DFT results

According to DFT-LDA, moissanite-6H (SiC) (remark: doubtful: it includes the strain energy of another functional's geometry) has an E − E(P3m1) of -729.0 meV atom⁻¹.